Simulation summary

At the DFT (PBE) level, InGaAlP₃ in Cm, #8 (remark: doubtful) shows a CBM effective mass of 0.36 mₑ.

At the DFT (PBEsol) level, a rock-salt InN(001) slab (film 9.3 angstroms in thickness) shows a surface formation energy of 0.92 J m⁻².

According to HSE06@PBE, a PbSnS₂(101̄0) slab in R3̄m, #166 (film 8.3 angstroms in thickness) has a calculated direct band gap of 0.915 eV.

According to PET-OMat-S+D3(BJ) (machine-learned potential), a Sc₂O₃(0001) slab in P3̄m1, #164 (film 11.1 angstroms in thickness) has a surface formation energy of 0.83 J m⁻².

At the r2SCAN+D4 level, a 2D sheet of Bi₄SeS₅ in Pm, #6 (2-layer-thick film) shows an energy of cleavage of 0.24 J m⁻².

At the DFT (PBEsol) level, the (111) surface of Fe3Ge in Pm-3m (10.5 Å film) (remark: doubtful: it includes the strain energy of another functional's geometry) shows a surface formation energy of 1.87 J m⁻².

According to DFT (PBEsol), a Sr₂CuO₃(100) slab in Immm, #71 (film 3.6 angstroms in thickness) has a work function Φ of 0.67 eV.

At the DFT (PBE) level, W substituting for Nb in TaNbO5 in Pm (1 in 4) shows a cell length a of 3.856 angstrom, a lattice parameter b of 3.878 angstrom, a unit-cell edge length c of 6.847 angstrom, a doped-site bond distance d_avg, averaged over the 6 nearest neighbours of 1.960 angstrom and an atomic volume change ΔΩ/Ω0 of -0.472 %.

At the DFT (PBE) level, a TiGe₂O₆(001) slab in C2, #5 (film 17.6 angstroms in thickness) shows a surface formation energy of 0.43 J m⁻².

According to DFT (PBEsol), PbZnS₂ in Cm, #8 has a minimum interatomic distance of 2.237 angstrom.

According to DFT (PBE), a CaN₂(100) slab in I4/mmm, #139 (film 9.0 angstroms in thickness) has a work function Φ of 2.59 eV.

According to PET-MAD-S 1.6 (machine-learned potential), Y₂Sc₃N₅ in C2/m, #12 has a volume per atom of 12.7 Å³ per atom.

According to DFT (PBE), the (100) surface of MnP-type PdSi in Pnma (8.3 Å film) (remark: doubtful: it includes the strain energy of another functional's geometry) has a surface formation energy of 1.47 J m⁻².

At the rev-vdW-DF2 level, a 2D sheet of W₂SSe₃ in C2/m, #12 (2-layer-thick film) shows an electron affinity χ of 3.80 eV.

According to MACE-MPA-0+D3(BJ) (machine-learned potential), a neutral phosphorus vacancy in GaAlP₂ in P4̄m2, #115 (relative to the pure elements, supercell of 32 atoms) has a defect formation energy of 2.99 eV.

According to DFT (LDA), a LaB₆(111) slab in Pm3̄m, #221 (film 11.9 angstroms in thickness) has a DOS near EF (about ±0.2 eV) of 0.125 states/eV per atom.